First-principles data

## gaseous CrO2Br2⁺, doublet, rearranged, cation of: dibromodioxochromium
ωB97X-D3(BJ) results
minimum interatomic separation between Cr and O: 1.501 Å
minimum interatomic separation between Cr and Br: 2.188 Å